Crystal; Space group; Case; Method; Remark; Result
fluorinated bixbyite In2O3(111) with a bridging F density of 3.4 nm⁻², after 2-for-1 replacement of 0.6 O nm⁻² by F; -; reaction O(surface) + F2(g) → 2 F(surface) + 1/2 O2(g), surface area of 1.78 nm² per cell; r2SCAN+rVV10; not checked against measurements; average reaction energy from zero to this coverage -4.78 eV
SiI2N(CH3)2(ads) on Mo3Si(110) with Si termination; -; -; rev-vdW-DF2; some starts fell apart, so it may be short-lived; "net Bader charge of the adsorbate -0.28 e; adsorption-induced work function shift Δφ for a surface area of 1.35 nm² per adsorbate -0.39 eV; ω_max of the adsorbate (harmonic) 3014 cm⁻¹"
overall reaction TiBr4(g) + 8 SiH3Cl(g) = TiSi2(s) + 2 SiBr2(g) + 4 SiCl2(g) + 12 H2(g); -; -; optB88-vdW//rev-vdW-DF2; this method missed its lab check, putting depositions too far uphill; "reaction energy without zero-point or thermal corrections 8.21 eV; Gibbs free energy of reaction at 200 °C and 1 bar partial pressure of each gas 2.32 eV; Gibbs free energy of reaction at 300 °C and 1 bar partial pressure of each gas 1.24 eV; Gibbs free energy of reaction at 400 °C and 1 bar partial pressure of each gas 0.14 eV"
unmodified molybdenum (110); -; ordered monolayer of the amine C4H11N (R-NH2 → RNH2*, R = butyl), surface density 3.58 molecules per nm², 1 in each cell; rev-vdW-DF2; -; "number of gauche torsions along the tails, N_g 0 per cell; average number of bonds formed with the substrate 1 per molecule; bond distance between the adsorbate N and the surface Mo 2.31 Å"
Σ25 (710)[001] symmetric tilt grain boundary in fcc Cu; -; -; PBEsol + Landauer transport; "the same calculation in r2SCAN missed its lab check; a lower structure may exist"; "resistance-area product 0.0826 fΩ m²; average reflection probability R 8.50 %; Landauer–Büttiker conductance per unit area 1.029 ×10¹⁵ S/m²"
hexagonal La2O3; P-3m1; interstitial H next to interstitial O, in its lowest form at each charge; DD-r2SCAN; "the same atoms are lower as another defect; the pair may not be bound; the supercell may bias an open shell's anisotropy; not checked against measurements"; "lowest eigenvalue of the elastic dipole tensor in charge state +2, with the Fermi level at the VBM (positive for lattice expansion) 14.8 eV; middle principal elastic dipole moment at charge +2, Fermi level at VBM (sign convention: positive expands the crystal) 17.3 eV; highest elastic dipole principal value for the defect with charge +2, Fermi level at the top of the valence band (expansion positive) 20.7 eV"
single Cl-for-O substitution in an amorphous oxide with cation composition In:Ga:Zn = 4:2:3; -; O site originally coordinated by three In atoms at 2.07, 2.10 and 2.17 Å; HISS; "a learned potential made the glass; not checked against measurements; one site in one model"; "reaction energy E_r for occupying the vacant O site from ½Cl2 (charge state going from 0 to +1, electron chemical potential at the CBM, negative if downhill) -1.68 eV; reaction energy E_r for occupying the vacant O site from ½Cl2 (charge state going from +2 to +1, electron chemical potential at the CBM, negative if downhill) -2.08 eV"
Y substituting for Hf paired with an O vacancy at the 180° domain wall on (010) in polar orthorhombic (Pca2₁) HfO2; -; Pbca-type DW (tetragonal-mode reversal, no polar-layer shift), charge state +1, complex at (0, 0, 0) and (0.25, -0.25, 0.25) of the nonpolar parent, 3-coordinate O site, 53 Å² of DW per complex, DW migration with O crossing the cation plane; HSE06 on r2SCAN+rVV10 geometries; not checked against measurements; clean-wall barrier for an equal wall area 0.930 eV